NiRh2Se4 (space group C2/m) by r²SCAN => D_calc 7.48 g/cc, energy above the convex hull of competing phases 49 meV atom⁻¹, E_coh 4.10 eV atom⁻¹, total DOS at the Fermi energy 0.31 per eV per atom
MgAl (space group P4/mmm) by r²SCAN => D_calc 2.27 g/cc, energy above the convex hull of competing phases 23 meV atom⁻¹, E_coh 2.65 eV atom⁻¹, total DOS at the Fermi energy 0.37 per eV per atom
Ni2V4O9 (space group Cc) by r²SCAN+U => D_calc 5.22 g/cc, energy above the convex hull of competing phases 29 meV atom⁻¹
Li2BeI4 (space group I-42m) by r²SCAN+rVV10 => D_calc 3.83 g/cc, energy above the convex hull of competing phases 12 meV atom⁻¹, E_coh 2.90 eV atom⁻¹
Li4LaP2 (space group R-3m) by r²SCAN => D_calc 3.18 g/cc, energy above the convex hull of competing phases 10 meV atom⁻¹, E_coh 3.41 eV atom⁻¹, total DOS at the Fermi energy 0.28 per eV per atom
Li3V2Sb4 (space group P6_3/mmc) by PBEsol => D_calc 5.92 g/cc, energy above the convex hull of competing phases 106 meV atom⁻¹, total DOS at the Fermi energy 0.47 per eV per atom
V2GaC (space group P63/mmc) by r²SCAN => D_calc 6.48 g/cc, energy above the convex hull of competing phases -58 meV atom⁻¹, E_coh 5.54 eV atom⁻¹, total DOS at the Fermi energy 0.58 per eV per atom [observed: density = 6.39 g/cm³ (theoretical density from lattice parameters)]
Mn7Fe (space group Im-3m) by r²SCAN => D_calc 6.67 g/cc, energy above the convex hull of competing phases 53 meV atom⁻¹, E_coh 3.36 eV atom⁻¹, total DOS at the Fermi energy 0.94 per eV per atom